Simulation summary

MgBe$_2$H$_6$ [Ibam]; r2SCAN meta-GGA; hole effective mass along a: 0.66 m₀; b-axis hole effective mass: 2.7 m₀; m$_h$* along c: 4.5 m₀
yttrium sesquioxide [P2$_1$/m]; r2SCAN meta-GGA; hole effective mass at 7° from [10−1]: 0.72 m₀; b-axis hole effective mass: 3.1 m₀; hole effective mass at 8° from [101]: 4.5 m₀